Calculations on Mg3S2Se (Immm) with r2SCAN yield a Hill-averaged shear modulus G_H of 53.68 GPa, a Hill-averaged Young's modulus of 130.2 GPa, a Voigt-Reuss-Hill Poisson ratio ν_VRH of 0.213, a longitudinal sound velocity v_l (polycrystalline) of 6.743 km/s and a S-wave velocity of the polycrystalline material of 4.071 km/s.